Calculations on the gas-phase reaction Al(NH2)2(NMe2) → Al(NH2)2 + NMe2 with a collision-limit estimate on PBE0-D3(BJ) (remark: not checked against measurements) yield an upper bound on log10(k∞/s⁻¹) at 200 °C of -20.9, an upper bound on log10(k∞/s⁻¹) at 300 °C of -13.9 and an upper bound on log10(k∞/s⁻¹) at 400 °C of -9.0.
With a collision-limit estimate on ωB97M(2)//PBE0-D3(BJ), we obtain for the gas-phase reaction FeCpMe(CO)2 → FeCpMe(CO) + CO (remark: not checked against measurements; far from the other functionals) an upper bound on log10(k∞/s⁻¹) at 200 °C of -11.6, an upper bound on log10(k∞/s⁻¹) at 300 °C of -6.2 and an upper bound on log10(k∞/s⁻¹) at 400 °C of -2.4.
With a collision-limit estimate on ωB97M-V//PBE0-D3(BJ), we obtain for the gas-phase reaction Cu(iPr-fmd)2 → Cu(iPr-fmd) + iPr-fmd (iPr-fmd: N,N'-diisopropylformamidinato) (remark: not checked against measurements) an upper bound on log10(k∞/s⁻¹) at 200 °C of -7.5, an upper bound on log10(k∞/s⁻¹) at 300 °C of -2.5 and an upper bound on log10(k∞/s⁻¹) at 400 °C of 1.0.
Calculations on the gas-phase reaction WCl5(thf) → WCl5 + THF (thf: tetrahydrofuran) with a collision-limit estimate on PBE0-D3(BJ) (remark: not checked against measurements; spin-orbit coupling is treated only roughly) yield an upper bound on log10(k∞/s⁻¹) at 200 °C of 8.7, an upper bound on log10(k∞/s⁻¹) at 300 °C of 10.5 and an upper bound on log10(k∞/s⁻¹) at 400 °C of 11.7.
Calculations on the gas-phase reaction Ge(NEt2)2 → Ge(NEt2) + NEt2 with a collision-limit estimate on CCSD(T)//PBE0-D3(BJ) (remark: not checked against measurements) yield an upper bound on log10(k∞/s⁻¹) at 200 °C of -10.7, an upper bound on log10(k∞/s⁻¹) at 300 °C of -5.3 and an upper bound on log10(k∞/s⁻¹) at 400 °C of -1.5.
With a collision-limit estimate on r2SCAN-D4//PBE0-D3(BJ), we obtain for the gas-phase reaction In(NMe2)2 → In(NMe2) + NMe2 (remark: not checked against measurements) an upper bound on log10(k∞/s⁻¹) at 200 °C of 10.6, an upper bound on log10(k∞/s⁻¹) at 300 °C of 12.0 and an upper bound on log10(k∞/s⁻¹) at 400 °C of 12.9.
Calculations on the gas-phase reaction Zr(NMe2)(OH)3 → Zr(OH)3 + NMe2 with a collision-limit estimate on CCSD(T)//PBE0-D3(BJ) (remark: not checked against measurements) yield an upper bound on log10(k∞/s⁻¹) at 200 °C of -20.7, an upper bound on log10(k∞/s⁻¹) at 300 °C of -13.9 and an upper bound on log10(k∞/s⁻¹) at 400 °C of -9.1.
With a collision-limit estimate on r2SCAN-D4//PBE0-D3(BJ), we obtain for the gas-phase reaction AuMe3(NMe3) → AuMe3 + NMe3 (remark: not checked against measurements) an upper bound on log10(k∞/s⁻¹) at 200 °C of 6.3, an upper bound on log10(k∞/s⁻¹) at 300 °C of 8.5 and an upper bound on log10(k∞/s⁻¹) at 400 °C of 9.9.